Computed values

a Si vacancy with added H near the interface of SiO2 on the polar faces of 4H-SiC (3.2 Å into the 4H-SiC from interface 1, the Si face, (0001), of 4H-SiC against SiO2) was studied in HISS (remark: one site in one model; a metastable level in HSE06; the passivant doesn't stay bonded at the defect; the defect moves or rebonds away from this site; the same calculation in HSE06 missed its lab check), where its (+3/+2) charge transition level above the VBM of 4H-SiC equals 0.71 eV.
a C dangling bond (backed by three Si) near the interface of Al2O3 on 4H-SiC(0001) (1.1 Å into the 4H-SiC from interface 2, the C face, (000-1), of 4H-SiC against Al2O3) was studied in DFT-HSE06 (remark: one site in one model; this method failed its lab check), where its (0/-1) charge transition level above the VBM of 4H-SiC equals 1.27 eV.